## cubic indium oxide, Pd dopant on an In site (PdIn), S$_6$ site of the In sublattice, net charge +1, 1x10^20 defects per cm^3, ignoring scattering by free electrons and holes
PBEsol (partly with r2SCAN force constants) + T-matrix and Boltzmann transport results
remark: the same calculation in r2SCAN missed its lab check on dopants that give free carriers; the defect's scattering is probably a little low
phonon thermal conductivity at 300 K with mean free paths limited to 20 nm by boundary scattering: 3.45 W/(m·K)
phonon thermal conductivity at 300 K with mean free paths limited to 100 nm by boundary scattering: 5.76 W/(m·K)
phonon thermal conductivity at 300 K with mean free paths limited to 1000 nm by boundary scattering: 9.68 W/(m·K)